gas-phase dissociative ionization e⁻ + PdCp(NH2) → Pd(NH2) + Cp⁺ + 2 e⁻ by B2GP-PLYP-D3(BJ)//ωB97X-D3(BJ) (remark: not checked against measurements) -> 0 K thermochemical limit for the reaction 10.79 eV
a-Ga-Zn-O (cation ratio Ga:Zn = 1:2), O atom (bonded to 1 Ga and 3 Zn at 1.85 to 2.17 Å), defect-free, melt-quenched sample 2 by DFT-r2SCAN (remark: such values missed their lab check; a learned potential made the glass) -> ¹⁷O quadrupole coupling C_Q (eQV_zz/h) 2.40 MHz, quadrupolar asymmetry parameter ηQ 0.71
ScAl7N8 (space group Cm), Re on Sc's site, an ordered alloy by DFT-HSE06 -> ZPL (e⁻ capture at q = +2) 2.77 eV, Franck-Condon shift dFC for capture of an electron by a center of charge +2 0.72 eV, mean phonon energy of the q → q − 1 electron-capture transition with q = +2 86 meV, Huang–Rhys factor S (lower bound, electron capture, q = +2) 8.4, classical barrier for nonradiative electron capture in the +2 charge state 1.46 eV, Eem (radiative e⁻ capture, initial charge +2) 2.05 eV
gaseous ZrI3⁻, triplet, anion of: zirconium triiodide by PBE0-D3(BJ)//ωB97X-D3(BJ) (remark: the singlet is spin-contaminated, so the true gap may differ much; a ground state's spin is unsure) -> electronic energy of the singlet state with respect to the triplet state 0.20 eV
first transition state in the aqueous cleavage of the Si-H bond of SiH(SiH3)2-H (a cluster model of silicon) by HF2⁻, no further explicit waters, etchant at 1 mol/L, associative path; at this point: Si-F forms by B3LYP-D4/C-PCM -> Si–H(leaving group) distance 1.497 Å, modulus of the imaginary frequency ωi 92 cm⁻¹, internuclear distance of the nascent Si–F bond 1.817 Å, ∠(forming bond, bond to LG) 89 deg
gaseous Al(C2H5)2(HCOO) by ωB97X-D3(BJ) -> dipole moment μ 0.96 D
gaseous Ni(CH3C(O)CHC(CH2)O)(acac), acac: acetylacetonate by PBE0-D3(BJ)//ωB97X-D3(BJ) (remark: a ground state's spin is unsure) -> energy of the doublet relative to the quartet 6.7 kJ/mol
aqueous reaction HF + [Si(OH)3(OB(OH)3)]⁻ → [B(OH)4]⁻ + SiF(OH)3, un-ionized molecules at 1 M in pure water, without explicit solvation by DLPNO-CCSD(T)/CBS//B3LYP-D4 plus ωB97M-V/SMD solvation (remark: ωB97M-V favors borates' fluorination far too much, to judge by measurements; the continuum hydrates HF too weakly; continuum solvation is poor at so high a charge) -> free-energy change ΔG from reactants to products at 25 °C -24.1 kJ mol⁻¹